According to r2SCAN+rVV10, Bi₃Pd₂Fe₂Zr₄Sb (C2) has a CBM effective mass of 0.89 m0. According to DFT (LDA), Al₂C₃N₆ (R3̄c) has a CBM effective mass of 1.01 m0. At the EV93 level, Tl₂NaKO₂ (Cm) shows a CBM effective mass of 0.43 m0. At the DFT (r2SCAN) level, Au₂ThRb₂Te₄ (C2/m) shows a CBM effective mass of 0.57 m0. According to mBJ, Hf2SnSiO8 (Cmm2) has a CBM effective mass of 0.59 m0. According to LDA (VWN), CsNbO₃ (cesium niobate) (R3m) has a CBM effective mass of 1.70 m0. According to GLLB-SC, Ba3SrCa4Sn4 (Pm) has a CBM effective mass of 0.27 m0. According to DFT (PBEsol), InCs₄F₅ (I4) has a CBM effective mass of 1.02 m0. At the DFT (PBEsol) level, SnTlAlHgBr₄ (Cm) (remark: doubtful) shows a CBM effective mass of 0.37 m0. According to DFT (PBEsol), AlIn₂Sc₂N₅ (R3̄m) has a CBM effective mass of 0.43 m0. According to vdW-DF-C09, In₄ZnP₄S (R3m) has a CBM effective mass of 0.06 m0. According to hybrid DFT (HSE06), Hg₃ZnSe₂Te₂ (Cmm2) has a CBM effective mass of 0.03 m0. At the DFT (PBEsol) level, BiRbCl₃F (Cm) (remark: doubtful) shows a CBM effective mass of 0.87 m0. At the DFT (PBEsol) level, Pb4CdS4Se (R3m) shows a CBM effective mass of 0.14 m0. According to DFT (PBEsol), KHSe (R3m) has a CBM effective mass of 0.31 m0. At the N12 level, elpasolite Cs2NaLuBr6 (Fm-3m) shows a CBM effective mass of 0.32 m0. At the r2SCAN+rVV10 level, CsZn4P2As (P4/mmm) shows a CBM effective mass of 0.22 m0. At the hybrid DFT (HSE06) level, TlLi₂AsO₄ (I4̄2m) shows a CBM effective mass of 0.73 m0. According to DFT (r2SCAN), HfZr2O6 (P-31m) (remark: doubtful) has a CBM effective mass of 1.11 m0. At the BEEF-vdW level, Pb₅S₂Se₃ (I4/mmm) shows a CBM effective mass of 0.16 m0. At the DFT (r2SCAN) level, ZnCdMg₂Se₄ (R3m) shows a CBM effective mass of 0.16 m0. According to DFT (PBEsol), ScGa2AlN4 (P2/m) has a CBM effective mass of 0.29 m0. According to PBEsol+D3(BJ)-ATM, Mg₃CdS₃Se (Pmm2) has a CBM effective mass of 0.22 m0. According to SCAN, Si5GeSn4 (I-4m2) (remark: doubtful) has a CBM effective mass of 0.10 m0.